At the r2SCAN+rVV10 level, NiSiTe in R-3m shows a centre of the filled Ni d states of -3.22 eV.
At the PBE level, BeWB in P4/nmm, No. 129 shows a density of 11.82 g/cm³, an energy above competing phases of 10 meV/atom, a cohesive energy of 6.43 eV/atom and a states at Fermi level of 0.27 per eV per atom.